Calculated properties

At the r²SCAN ΔSCF on r²SCAN+rVV10 geometries level, a surface Rh atom (bonded to 9 Rh, and to O of the adsorbate; level with the adsorbate-free surface's top heavy atom; one of 3 alike) beside the adsorbed product of the step H2O → OH* + H* (H2O dissociates at a bond to H) on clean Rh(111) (coverage 1.01 per nm²) (remark: the product may have lower forms) shows a Rh 3d5/2 binding energy (referenced to the Fermi level, calibrated to one measured line) of 306.93 eV, a Rh 3d5/2 core-level shift with respect to the substrate line of -0.29 eV, an initial-state component of the Rh 3d5/2 binding energy shift with respect to the substrate line of -0.33 eV and a Rh 3d5/2 XPS shift due to final-state effects, measured from the substrate's own peak of 0.04 eV.